Simulation summary

amorphous Al2O3 surface with an OH density of 7.2 nm⁻², reaction [CH3O3S]* + MoCl5 → Cl* + [CH3O3S]MoCl4 at a full inhibitor layer of methanesulfonic acid (bound by MeSO3H + OH* → CH3SO3* + H2O; 3.6 per nm²), 10 Pa gas pressure, 1.11 nm² cell | transition-state theory on HSE06-D3(BJ)//r²SCAN+rVV10 (remark: not checked against measurements; from a constrained structure, not a true saddle; one patch of a glass that a learned potential made; the slab has a lower form; the true top may be higher; with estimated vibrations) | Arrhenius activation energy of the surface reaction starting from the adsorbed state at 400 °C: 1.41 eV | log10 of the rate constant from the adsorbed state in s⁻¹ at 400 °C: 2.7 | log10 of the fraction of impinging molecules that react at 400 °C: -8.3
amorphous Si3N4 with 4.3 NH2 and 4.3 NH per nm², reaction [CHO2]* + Ru(tmm)(CO)3 → [CHO2]Ru(tmm)(CO)2* + CO (Ru(tmm)(CO)3 = tricarbonyl(trimethylenemethane)ruthenium) at a full inhibitor layer of HCOOH (bound by HCOOH + NH2* → CHO2* + NH3; 4.3 per nm²), less one molecule per cell,, 1.16 nm² cell, gas at 10 Pa | transition-state theory on ωB97M-V//r²SCAN+rVV10 (remark: not checked against measurements; its edge-sharing tetrahedra may be unusually reactive; one patch of a glass that a learned potential made; the slab has a lower form; with estimated vibrations) | Arrhenius activation energy of the surface reaction starting from the adsorbed state at 250 °C: 1.56 eV | log10 of the rate constant from the adsorbed state in s⁻¹ at 250 °C: -1.6 | log10 kr (reverse reaction, kr in s⁻¹) at 250 °C: 6.4 | Arrhenius activation energy for desorption of the gaseous product at 250 °C: 0.15 eV | log10(k_des/s⁻¹) of the gaseous product at 250 °C: 12.8 | log10 of the fraction of impinging molecules that react at 250 °C: -13.7
bare Ru(0001) slab, reaction HfCp(NMe2)3 → C11H22HfN3* + H* (by C-H scission; HfCp(NMe2)3 = (cyclopentadienyl)tris(dimethylamido)hafnium) at a full inhibitor layer of butanal (bound by butanal → C4H7O* + ½ H2; 3.8 per nm²), 10 Pa gas pressure, 1.57 nm² cell | transition-state theory on optB88-vdW//r²SCAN+rVV10 (remark: not checked against measurements; an unconfirmed saddle; with estimated vibrations) | Arrhenius activation energy of the surface reaction starting from the adsorbed state at 250 °C: 0.94 eV | log10 of the rate constant from the adsorbed state in s⁻¹ at 250 °C: -0.7 | log10 of the fraction of impinging molecules that react at 250 °C: -11.6
amorphous Ta2O5 with 4.7 OH per nm², reaction O-H* + Ru(EtCp)2 → O-Ru(EtCp)* + EtCpH (Ru(EtCp)2 = bis(ethylcyclopentadienyl)ruthenium) at a full inhibitor layer of acetylacetone (enol) (bound by Hacac + OH* → C5H7O2* + H2O; 3.1 per nm²), less one molecule per cell,, 1.27 nm² cell, gas at 10 Pa | transition-state theory on rev-vdW-DF2//r²SCAN+rVV10 (remark: not checked against measurements; a lower path may exist; one patch of a glass that a learned potential made; the slab has a lower form; with estimated vibrations) | Arrhenius activation energy of the surface reaction starting from the adsorbed state at 250 °C: 2.41 eV | log10 of the rate constant from the adsorbed state in s⁻¹ at 250 °C: -11.2 | log10 kr (reverse reaction, kr in s⁻¹) at 250 °C: 2.2 | log10 of the fraction of impinging molecules that react at 250 °C: -21.2
bare W(110) slab, reaction C3H9Si* + H2O → C3H10OSi + H* at a full inhibitor layer of chlorotrimethylsilane (bound by SiMe3Cl → SiC3H9* + Cl*; 2.0 per nm²), 10 Pa gas pressure, 1.48 nm² cell | transition-state theory on r²SCAN+rVV10 (remark: this method missed its lab check on layers' densities and losses; a higher saddle may lie on the way; includes a rearrangement of the surface; with estimated vibrations) | Arrhenius activation energy of the surface reaction starting from the adsorbed state at 250 °C: 0.51 eV | log10(A / s⁻¹) for the reaction from the adsorbed state at 250 °C: 12.8 | log10 of the rate constant from the adsorbed state in s⁻¹ at 250 °C: 7.9
amorphous HfO2 surface with an OH density of 6.7 nm⁻², reaction C4H12NOSi* + H2 → C4H13NOSi + H* at a full inhibitor layer of bis(dimethylamino)dimethylsilane (bound by SiMe2(NMe2)2 + H* → SiC4H12N* + C2H7N; 1.7 per nm²), 10 Pa gas pressure, 1.19 nm² cell | transition-state theory on ωB97M-V//r²SCAN+rVV10 (remark: r2SCAN+rVV10 missed its lab check on layers' densities and losses; one patch of a glass that a learned potential made) | Arrhenius activation energy of the surface reaction starting from the adsorbed state at 250 °C: 1.50 eV | log10 of the rate constant from the adsorbed state in s⁻¹ at 250 °C: -5.7 | log10 kr (reverse reaction, kr in s⁻¹) at 250 °C: 7.2 | Arrhenius activation energy for desorption of the gaseous product at 250 °C: 1.48 eV | log10(k_des/s⁻¹) of the gaseous product at 250 °C: 5.0 | log10 of the fraction of impinging molecules that react at 250 °C: -20.0
pristine TiN(100), reaction RuO4 → RuO3* + O* at a full inhibitor layer of CF3COOH (bound by CF3COOH → C2O2F3* + ½ H2; 5.6 per nm²), less one molecule per cell,, 10 Pa gas pressure, 1.78 nm² cell | transition-state theory on optB88-vdW//r²SCAN+rVV10 (remark: not checked against measurements; with estimated vibrations) | Arrhenius activation energy of the surface reaction starting from the adsorbed state at 250 °C: 0.96 eV | log10 of the rate constant from the adsorbed state in s⁻¹ at 250 °C: 4.0 | log10 kr (reverse reaction, kr in s⁻¹) at 250 °C: 9.9 | log10 of the forward turnover frequency in s⁻¹ at 250 °C, neglecting the reverse reaction: 3.8
bare Mo(110) slab, reaction [C6H5N]H* + MoOF4 → [C6H5N]MoOF3* + HF at a full inhibitor layer of aniline (bound by aniline → C6H6N* + ½ H2; 2.6 per nm²), 10 Pa gas pressure, 1.54 nm² cell | transition-state theory on optB88-vdW//r²SCAN+rVV10 (remark: not checked against measurements; each molecule is taken to wait as the bound ion; its electronic state is in doubt; the adsorbed precursor is ionized, so this holds only at about one per cell; with estimated vibrations) | Arrhenius activation energy of the surface reaction starting from the adsorbed state at 400 °C: 1.94 eV | log10 of the rate constant from the adsorbed state in s⁻¹ at 400 °C: -2.6
amorphous SiO2 surface with an OH density of 4.1 nm⁻², reaction O-H* + TiCl4 → O-TiCl3* + HCl at a full inhibitor layer of acetic acid (bound by AcOH + OH* → C2H3O2* + H2O; 3.4 per nm²), less one molecule per cell,, 10 Pa gas pressure, 1.45 nm² cell | transition-state theory on optB88-vdW//r²SCAN+rVV10 (remark: not checked against measurements; one patch of a glass that a learned potential made; the slab has a lower form; with estimated vibrations) | Arrhenius activation energy of the surface reaction starting from the adsorbed state at 250 °C: 0.84 eV | log10 of the rate constant from the adsorbed state in s⁻¹ at 250 °C: 5.0 | log10 kr (reverse reaction, kr in s⁻¹) at 250 °C: 6.4 | Arrhenius activation energy for desorption of the gaseous product at 250 °C: 0.44 eV | log10(k_des/s⁻¹) of the gaseous product at 250 °C: 10.9 | log10 of the fraction of impinging molecules that react at 250 °C: -3.6
bare Cu(111) slab, reaction Hf(MeCp)2Me(OMe) → Hf(MeCp)2(OMe)* + Me* (Hf(MeCp)2Me(OMe) = methoxo(methyl)bis(methylcyclopentadienyl)hafnium), 10 Pa gas pressure, 1.48 nm² cell | transition-state theory on optB88-vdW//r²SCAN+rVV10 (remark: r2SCAN+rVV10 missed its lab check on sticking probabilities; from a constrained structure, not a true saddle; with estimated vibrations) | Arrhenius activation energy of the surface reaction starting from the adsorbed state at 250 °C: 0.59 eV | log10 of the rate constant from the adsorbed state in s⁻¹ at 250 °C: 5.2 | log10 kr (reverse reaction, kr in s⁻¹) at 250 °C: 9.2 | log10 of the forward turnover frequency in s⁻¹ at 250 °C, neglecting the reverse reaction: 1.0
a-Si2N2O with NH2, OH and NH surface densities of 1.7, 3.4 and 3.4 nm⁻², reaction O-H* + Hf(NMe2)4 → O-Hf(NMe2)3* + HNMe2 (with further changes of bonds; Hf(NMe2)4 = tetrakis(dimethylamido)hafnium), 10 Pa gas pressure, 1.18 nm² cell | transition-state theory on r²SCAN+rVV10 (remark: this method missed its lab check on sticking probabilities; crowded by its periodic images; its edge-sharing tetrahedra may be unusually reactive; one patch of a glass that a learned potential made; the adsorbed molecule has a nearly broken bond; the slab has a lower form; with estimated vibrations) | Arrhenius activation energy of the surface reaction starting from the adsorbed state at 250 °C: 0.16 eV | log10(A / s⁻¹) for the reaction from the adsorbed state at 250 °C: 11.3 | log10 of the rate constant from the adsorbed state in s⁻¹ at 250 °C: 9.8
clean C54-TiSi2(001), reaction [C2H5O]* + HfCl4 → Cl* + [C2H5O]HfCl3 at a full inhibitor layer of ethanol (bound by EtOH → C2H5O* + H*; 5.1 per nm²), 10 Pa gas pressure, 1.57 nm² cell | transition-state theory on optB88-vdW//r²SCAN+rVV10 (remark: not checked against measurements; the slab has a lower form; with estimated vibrations) | Arrhenius activation energy of the surface reaction starting from the adsorbed state at 250 °C: 0.82 eV | log10 of the rate constant from the adsorbed state in s⁻¹ at 250 °C: 4.0 | log10 kr (reverse reaction, kr in s⁻¹) at 250 °C: 12.5 | log10 of the fraction of impinging molecules that react at 250 °C: -9.1
hydroxylated m-ZrO2(-111), bridging OH coverage 4.5 nm⁻², reaction O-H* + Zr(NMe2)4 → O-Zr(NMe2)3* + HNMe2 (Zr(NMe2)4 = tetrakis(dimethylamido)zirconium) at a full inhibitor layer of (dimethylamino)trimethylsilane (bound by SiMe3(NMe2) + H* → SiC3H9* + C2H7N; 3.0 per nm²), less one molecule per cell,, 10 Pa gas pressure, 1.33 nm² cell | transition-state theory on rev-vdW-DF2//r²SCAN+rVV10 (remark: not checked against measurements; a higher saddle may lie on the way; an unconfirmed saddle; with estimated vibrations) | Arrhenius activation energy of the surface reaction starting from the adsorbed state at 250 °C: 0.51 eV | log10 of the rate constant from the adsorbed state in s⁻¹ at 250 °C: 8.2 | log10 kr (reverse reaction, kr in s⁻¹) at 250 °C: 4.1 | log10 of the fraction of impinging molecules that react at 250 °C: -8.9
AlN(0001), with NH2 on three in four of the top Al atoms and NH3 on the rest, reaction NH2* + aniline → NHPh* + NH3, 1.00 nm² cell, gas at 10 Pa | transition-state theory on optB88-vdW//r²SCAN+rVV10 (remark: r2SCAN+rVV10 missed its lab check on sticking probabilities; a higher saddle may lie on the way; the polar slab has an unscreened field; the saddle may be that of another motion) | Arrhenius activation energy of the surface reaction starting from the adsorbed state at 250 °C: 1.76 eV | log10 of the rate constant from the adsorbed state in s⁻¹ at 250 °C: -4.9 | log10 kr (reverse reaction, kr in s⁻¹) at 250 °C: 4.4 | log10 of the fraction of impinging molecules that react at 250 °C: -15.5
bare Pt(111) slab, reaction HfCl4 → HfCl3* + Cl* at a full inhibitor layer of ethanol (bound by EtOH → C2H5O* + ½ H2; 4.2 per nm²), less one molecule per cell,, 10 Pa gas pressure, 1.67 nm² cell | transition-state theory on rev-vdW-DF2//r²SCAN+rVV10 (remark: not checked against measurements; a lower path may exist; from a constrained structure, not a true saddle; the inhibitors move aside, over an unknown barrier; with estimated vibrations) | Arrhenius activation energy of the surface reaction starting from the adsorbed state at 250 °C: 0.76 eV | log10 of the rate constant from the adsorbed state in s⁻¹ at 250 °C: 5.8 | log10 kr (reverse reaction, kr in s⁻¹) at 250 °C: 11.8 | log10 of the forward turnover frequency in s⁻¹ at 250 °C, neglecting the reverse reaction: 4.1